DFT results

Q: What does DFT-PBEsol give for w-ZnS:Ca with Ca at 25% of cation sites (stress-free, one quasi-random Zn36Ca12S48 cell, single domain) (remark: not checked against measurements; uncertain, as one strain is very soft)?
A: The piezoelectric coefficient d33 is 17.1 pm/V, the piezoelectric coefficient d31 is -9.1 pm/V and the piezoelectric coefficient d15 is -12.9 pm/V.

Q: What does DFT-PBEsol give for polar orthorhombic (Pca21) HfO2 with Al on 6.25% of the cation sites and H on 3.12% of the anion sites (stress-free, one quasi-random Hf30Al2O62H2 cell, single domain, axis 1 the long one and 3 along the polarization as counted from fluorite) (remark: not checked against measurements)?
A: The piezoelectric coefficient d33 is -2.9 pm/V, the piezoelectric coefficient d31 is -3.3 pm/V, the piezoelectric coefficient d32 is -1.9 pm/V, the piezoelectric coefficient d15 is -4.1 pm/V, the piezoelectric coefficient d24 is 7.3 pm/V and the piezoelectric strain coefficient d33,f of a laterally clamped film, along c is -4.52 pm/V.